DFT results

zincblende gallium monoarsenide, H interstitial (H_i), q = +1 | HSE06 hybrid DFT (remark: from a small supercell, whose images affect the defect strongly; rough, as an atom is too loosely held to be harmonic) | radial force constant of the shortest H–As pair 14.2 eV/Å² | radial force constant of the shortest H–Ga pair 0.9 eV/Å² | bond-stretching force constant between hydrogen and each of its 2nd to 4th closest gallium atoms 0.1 eV/Å² | bond-stretching force constant between hydrogen and each of its 2nd to 4th closest arsenic atoms 0.5 eV/Å²
attack of OH⁻ in water that breaks the Si-Si bond of Si(OSiH3)2(SiH3)-SiH3 (a model cluster for native-oxide-covered silicon), 3 extra explicit H2O, [etchant] = 1 M, associative pathway | r2SCAN-D4/SMD//B3LYP-D4 (remark: this method missed its lab check; in ωB97M-V/SMD it lies below a neighboring minimum, so is no barrier from that side) | relative Gibbs energy of TS1 (Si-O bond forming and H transfer, 25 °C, separated reactants taken as zero) 30.1 kJ/mol